We ran r²SCAN on Pd3Al in Cmmm, No. 65 and found that its volume is 14.6 Å³ per atom.